{"formula": "Sr2MgAu4Ge3", "sg": "P-4m2, #115", "xc": "r2SCAN meta-GGA", "closest Au–Ge contact distance [Å]": 2.55, "closest Mg–Au contact distance [Å]": 2.68, "closest Sr–Ge contact distance [Å]": 3.36}
{"formula": "Rb2LiPuF6", "sg": "Fm-3m, #225", "xc": "r²SCAN+U", "closest Li–F contact distance [Å]": 2.07, "closest Pu–F contact distance [Å]": 2.28, "closest Rb–F contact distance [Å]": 3.08}
{"formula": "Cu2Pd3O8", "sg": "C2/m, #12", "xc": "r2SCAN meta-GGA", "closest Pd–O contact distance [Å]": 1.96, "closest Cu–O contact distance [Å]": 1.99}
{"formula": "Ba3Ag2Au3", "sg": "Cmcm, #63", "xc": "r2SCAN meta-GGA", "closest Ag–Au contact distance [Å]": 2.81, "closest Ba–Au contact distance [Å]": 3.39}
{"formula": "SrYMnSe4", "sg": "P21/m", "xc": "r²SCAN+rVV10", "closest Mn–Se contact distance [Å]": 2.41, "closest Y–Se contact distance [Å]": 2.90, "closest Sr–Se contact distance [Å]": 3.04}
{"formula": "Mo6Mn6C", "sg": "Fd-3m, #227", "xc": "r2SCAN meta-GGA", "closest Mo–C contact distance [Å]": 2.12, "shortest Mn–Mn distance [Å]": 2.42}
{"formula": "C4H8N3O3P", "sg": "P2_1, #4", "xc": "r²SCAN+rVV10", "closest H–O contact distance [Å]": 1.01, "closest H–N contact distance [Å]": 1.02, "closest C–H contact distance [Å]": 1.08, "closest C–N contact distance [Å]": 1.32, "closest H–P contact distance [Å]": 1.40, "closest P–O contact distance [Å]": 1.51}
{"formula": "C8H6BrN3O", "sg": "P-1, #2", "xc": "r²SCAN+rVV10", "closest C–H contact distance [Å]": 1.08, "shortest N–N distance [Å]": 1.13, "closest C–O contact distance [Å]": 1.22, "shortest C–C distance [Å]": 1.38, "closest C–Br contact distance [Å]": 1.89}